Computed values

polar Pca2₁ phase of HfO<sub>2</sub> with 6.25 cat.% Nd and compensating vacancies on 1.56% of O sites, (111) film, +2% biaxial strain, Hf<sub>30</sub>Nd<sub>2</sub>O<sub>63</sub> SQS cell, single domain, axis 1 = long axis, axis 3 ∥ P (fluorite reference) by DFT (r2SCAN) (remark: not checked against measurements) -> elastic tensor component C<sub>11</sub> 229 GPa, elastic tensor component C<sub>22</sub> 354 GPa, elastic tensor component C<sub>33</sub> 355 GPa, elastic tensor component C<sub>23</sub> 101 GPa, elastic tensor component C<sub>13</sub> 51 GPa, elastic tensor component C<sub>12</sub> 77 GPa
β-Si3N4(0001) with 6.0 NH2 and 6.0 NH per nm², C atom (in C6H18HfN3; bonded to 3 H and C; one of 2 alike) of the adsorbed product of the step N-Hf(NEtMe)3* + NH3 → N-Hf(NH2)(NEtMe)2* + HNEtMe (earlier: Hf(NEtMe)4 binds at N-H and loses NEtMe as HNEtMe), coverage 0.67 per nm² by PBEsol ΔSCF on r2SCAN+rVV10 geometries (remark: not checked against measurements; the product may have lower forms) -> C 1s BE shift referenced to C attached to 3 H and one C in TEMAHf vapor -1.57 eV